formula  space group  functional  ΔH$_{f}$ [eV/atom]
TaMo$_{3}$  Fm-3m, cubic  RPA@r2SCAN  -0.1